amorphous indium-zinc oxide (1:2 In:Zn), O atom (bonded to 3 In and 1 Zn; 3.69 Å from the defect) at interstitial H (charge -1; as a hydroxyl; nearest metals Zn at 2.2 Å, Zn at 2.5 Å, Zn at 2.6 Å, In at 2.8 Å and In at 2.9 Å) by r2SCAN (remark: not checked against measurements; a learned potential made the glass; it may ionize in a larger cell; metals trap two of the electrons, and in HSE06 such forms are almost never as stable as charge +1; without the cell's charged background, about 0.2 eV higher per unit of positive charge; with the core hole its sign may differ) → O 1s binding energy shift in the initial-state approximation, relative to the O mean in the pristine film 0.24 eV, defect-induced initial-state shift in the O 1s binding energy of the same atom -0.07 eV
amorphous indium-gallium oxide (2:1 In:Ga), O atom (neighbours Ga at 1.88 Å (which has 5 O), In at 2.06 Å (5 O), In at 2.29 Å (6 O), In at 2.39 Å (6 O); 2.56 Å from the defect) at interstitial H (charge -1; as H on metal; nearest metals In at 1.7 Å, Ga at 2.6 Å, In at 2.8 Å, In at 3.0 Å and In at 3.4 Å) by r2SCAN (remark: not checked against measurements; a learned potential made the glass; usually not the lowest form at this charge; includes a lasting rearrangement of the glass; without the cell's charged background, about 0.2 eV higher per unit of positive charge; with the core hole its sign may differ) → O 1s binding energy shift in the initial-state approximation, relative to the O mean in the pristine film -0.06 eV, defect-induced initial-state shift in the O 1s binding energy of the same atom -0.54 eV
amorphous In-Zn oxide (In:Zn = 5:1), O atom (bonded to 3 In and 1 Zn; 2.78 Å from the defect) (the lower in shift of 2 such) at an O vacancy (charge 0; the missing O was bonded to 3 In; nearest metals In at 1.5 Å, In at 1.9 Å, In at 2.7 Å, In at 2.8 Å and Zn at 2.9 Å) by r2SCAN (remark: not checked against measurements; a learned potential made the glass; with the core hole its sign may differ) → O 1s binding energy shift in the initial-state approximation, relative to the O mean in the pristine film 0.08 eV, defect-induced initial-state shift in the O 1s binding energy of the same atom 0.30 eV
amorphous gallium-zinc oxide (2:1 Ga:Zn), O atom (bonded to 2 Ga and 2 Zn; to 2 Ga and 1 Zn without the defect; 3.00 Å from the defect) at interstitial H (charge -1; as H on metal; nearest metals Ga at 1.6 Å, Ga at 2.7 Å, Zn at 2.8 Å, Zn at 3.0 Å and Ga at 3.0 Å) by r2SCAN (remark: not checked against measurements; a learned potential made the glass; usually not the lowest form at this charge; includes a lasting rearrangement of the glass; without the cell's charged background, about 0.2 eV higher per unit of positive charge; with the core hole its sign may differ) → O 1s binding energy shift in the initial-state approximation, relative to the O mean in the pristine film 0.25 eV, defect-induced initial-state shift in the O 1s binding energy of the same atom 0.29 eV
a-InGaZnO (In:Ga:Zn = 4:1:1), O atom (bonded to 2 In and 1 Ga; 2.75 Å from the defect) at an O vacancy holding one H (charge -1; as H on metal; the missing O was bonded to 4 In; nearest metals In at 1.6 Å, In at 2.0 Å, In at 2.3 Å, In at 2.7 Å and In at 3.8 Å) by r2SCAN (remark: not checked against measurements; a learned potential made the glass; it may ionize in a larger cell; metals trap two of the electrons, and in HSE06 such forms are almost never as stable as charge +1; without the cell's charged background, about 0.2 eV higher per unit of positive charge; with the core hole its sign may differ) → O 1s binding energy shift in the initial-state approximation, relative to the O mean in the pristine film -0.16 eV, defect-induced initial-state shift in the O 1s binding energy of the same atom -0.22 eV
amorphous gallium-zinc oxide (1:1 Ga:Zn), O atom (bonded to 2 Ga and 1 Zn; 2.80 Å from the defect) at an O vacancy holding two H (charge 0; as two H on metals; the missing O was bonded to 1 Ga and 2 Zn; nearest metals Ga at 1.8 Å, Zn at 2.0 Å, Zn at 2.1 Å, Zn at 2.8 Å and Zn at 3.7 Å) by r2SCAN (remark: not checked against measurements; a learned potential made the glass; with the core hole its sign may differ) → O 1s binding energy shift in the initial-state approximation, relative to the O mean in the pristine film -0.12 eV, defect-induced initial-state shift in the O 1s binding energy of the same atom -0.07 eV
a-InGaZnO (In:Ga:Zn = 10:1:1), O atom (bonded to 3 In and 1 Zn; 3.06 Å from the defect) at interstitial H (charge +1; as a hydroxyl; nearest metals In at 2.8 Å, In at 2.9 Å, In at 2.9 Å, In at 3.0 Å and In at 3.0 Å) by r2SCAN (remark: not checked against measurements; a learned potential made the glass; includes a lasting rearrangement of the glass; without the cell's charged background, about 0.2 eV higher per unit of positive charge; with the core hole its sign may differ) → O 1s binding energy shift in the initial-state approximation, relative to the O mean in the pristine film -0.22 eV, defect-induced initial-state shift in the O 1s binding energy of the same atom -0.06 eV
amorphous In-Ga-Zn oxide (In:Ga:Zn = 1:4:1), O atom (bonded to 1 In, 2 Ga and 1 Zn; 3.74 Å from the defect) at an O vacancy holding one H (charge -1; as H on metal; the missing O was bonded to 1 In, 1 Ga and 1 Zn; nearest metals Zn at 2.2 Å, Ga at 2.2 Å, In at 2.5 Å, Ga at 2.8 Å and Zn at 3.1 Å) by r2SCAN (remark: not checked against measurements; a learned potential made the glass; it may ionize in a larger cell; metals trap two of the electrons, and in HSE06 such forms are almost never as stable as charge +1; without the cell's charged background, about 0.2 eV higher per unit of positive charge; with the core hole its sign may differ) → O 1s binding energy shift in the initial-state approximation, relative to the O mean in the pristine film -0.03 eV, defect-induced initial-state shift in the O 1s binding energy of the same atom -0.14 eV
amorphous In-Ga oxide (In:Ga = 1:5), O atom (bonded to 3 Ga; 3.56 Å from the defect) at an O vacancy (charge +2; the missing O was bonded to 1 In and 2 Ga; nearest metals Ga at 2.1 Å, Ga at 2.3 Å, In at 2.4 Å, Ga at 3.1 Å and Ga at 3.2 Å) by r2SCAN (remark: not checked against measurements; a learned potential made the glass; includes a lasting rearrangement of the glass; without the cell's charged background, about 0.2 eV higher per unit of positive charge; with the core hole its sign may differ) → O 1s binding energy shift in the initial-state approximation, relative to the O mean in the pristine film 0.16 eV, defect-induced initial-state shift in the O 1s binding energy of the same atom -0.28 eV
amorphous indium-gallium oxide (1:2 In:Ga), O atom (bonded to 2 In and 1 Ga; 2.99 Å from the defect) at interstitial H (charge +1; as a hydroxyl; nearest metals Ga at 2.5 Å, Ga at 2.6 Å, Ga at 2.8 Å, Ga at 2.9 Å and In at 3.1 Å) by r2SCAN (remark: not checked against measurements; a learned potential made the glass; includes a lasting rearrangement of the glass; without the cell's charged background, about 0.2 eV higher per unit of positive charge; with the core hole its sign may differ) → O 1s binding energy shift in the initial-state approximation, relative to the O mean in the pristine film 0.03 eV, defect-induced initial-state shift in the O 1s binding energy of the same atom 0.16 eV
amorphous In-Zn oxide (In:Zn = 1:3), O atom (bonded to 1 In and 3 Zn; 3.73 Å from the defect) at an O vacancy (charge +2; the missing O was bonded to 4 Zn; nearest metals Zn at 1.9 Å, Zn at 2.1 Å, Zn at 2.4 Å, Zn at 2.9 Å and Zn at 2.9 Å) by r2SCAN (remark: not checked against measurements; a learned potential made the glass; without the cell's charged background, about 0.2 eV higher per unit of positive charge; with the core hole its sign may differ) → O 1s binding energy shift in the initial-state approximation, relative to the O mean in the pristine film 0.84 eV, defect-induced initial-state shift in the O 1s binding energy of the same atom -0.07 eV
amorphous gallium-zinc oxide (1:2 Ga:Zn), O atom (bonded to 1 Ga and 2 Zn; 2.82 Å from the defect) at an O vacancy (charge 0; the missing O was bonded to 1 Ga and 2 Zn; nearest metals Zn at 1.6 Å, Zn at 1.6 Å, Ga at 1.6 Å, Zn at 3.3 Å and Zn at 3.4 Å) by r2SCAN (remark: not checked against measurements; a learned potential made the glass; with the core hole its sign may differ) → O 1s binding energy shift in the initial-state approximation, relative to the O mean in the pristine film -0.11 eV, defect-induced initial-state shift in the O 1s binding energy of the same atom 0.10 eV